Calculated properties

CaMgTi4O8 (Amm2) / MACE-MPA-0 (machine-learned potential) / bulk modulus 188 GPa
Pt4Cu (I4/m) / PBEsol / bulk modulus 264 GPa
SnPtS2Se2 (Imm2) / PET-OMat-S (machine-learned potential) / bulk modulus 37 GPa
CuHg2BS4 (I-4) / PBEsol / bulk modulus 84 GPa